DFT results

Formula	Case	Theory	Remark	Standard deviation over sites of the formation energy (charge +1) [eV]	Standard deviation over sites of the formation energy (charge -1, counting only the hydride at -1) [eV]
H interstitial in low-density amorphous InGaZnO4 (5.53 g/cm³)	E_F − E_CBM = 0, Δμ = 0 with respect to ½H2	HSE06 (relaxed in HSE06)	a learned potential made the glass; not checked against measurements	0.25	0.31